Simulation summary

Within GFN1-xTB (tight binding), ordered Ge0.4Si0.6 in #8 (remark: doubtful) is found to have an electron effective mass of 0.31 m_e.

CaMnSe2 in #141 was studied in DFT-r2SCAN, where its electron effective mass equals 0.56 m_e.

Within DFT-r2SCAN, CsBiF4 in #166 (at a pressure of 1.5 GPa) (remark: doubtful) is found to have an electron effective mass of 1.26 m_e.

Within AM05, titania(B) is found to have an electron effective mass of 1.96 m_e. In experiments on TiO2 (anatase, I41/amd), the electron mass is 1 m_e (smallest effective mass, slightly oxygen-deficient).

Cd3HgZn2S6 in #8 (+1.2% axial strain in the [100] direction) was studied in DFT-r2SCAN, where its electron effective mass equals 0.15 m_e.

ordered BeZn0.5Cd0.5O2 in #6 (-1.5% axial strain in the [100] direction) was studied in DFT-PBEsol, where its electron effective mass equals 0.31 m_e.

octalithium plumbate in #148 was studied in DFT-r2SCAN, where its electron effective mass equals 0.71 m_e.

YScNb2O8 in #3 (biaxially strained by -0.75% in the (001) plane) was studied in DFT-PBEsol, where its electron effective mass equals 1.98 m_e.

Within DFT (LDA), NaLi3H4 in Pmmm (+1.5% biaxial strain in the (100) plane, other dimensions held) is found to have an electron effective mass of 0.35 m_e.

K3Cd2Cl7 in #139 was studied in DFT-r2SCAN, where its electron effective mass equals 0.46 m_e.

SrAl2B2O7 in #155 was studied in DFT (LDA), where its electron effective mass equals 0.54 m_e.

Within DFT (LDA), KMgSb in #129 (biaxially strained by -1.5% in the (110) plane) is found to have an electron effective mass of 0.27 m_e.

Mg2HfSnO6 in P4/mmm was studied in DFT-PBE, where its electron effective mass equals 0.24 m_e.

Within DFT-r2SCAN, ordered In0.6Al0.4As in #8 is found to have an electron effective mass of 0.07 m_e.

LaAgTa2O7 in I-4m2 (-3% uniaxial strain along [110]) was studied in DFT-PBEsol, where its electron effective mass equals 0.51 m_e.

Within DFT-PBE, ilmenite NiTiO3 in R-3 (remark: doubtful) is found to have an electron effective mass of 2.52 m_e.

A freestanding sheet of aluminium monoselenide (+1.5% uniaxial strain along the shortest lattice vector, other dimensions fixed) was studied in PBEsol+D3(BJ), where its electron effective mass equals 0.32 m_e.

Within LAK, Na2SiMoO6 in #148 (remark: doubtful) is found to have an electron effective mass of 0.85 m_e.

Within DFT-PBE, AlLuO3 in #156 is found to have an electron effective mass of 0.36 m_e.

Within DFT-PBE, ordered Sc0.5In0.5N in #166 is found to have an electron effective mass of 0.72 m_e.

Mg2ZnO3 in #164 (biaxially strained by -1% in the (0001) plane) was studied in DFT-PBEsol, where its electron effective mass equals 0.33 m_e.

Within DFT-PBE, Pb2ZrSnO6 in #160 is found to have an electron effective mass of 0.36 m_e.

Ga6AlP2As5 in #160 (-1% axial strain in the [0001] direction) was studied in DFT (LDA), where its electron effective mass equals 0.06 m_e.

YInGa2N4 in #82 was studied in SCAN, where its electron effective mass equals 0.21 m_e.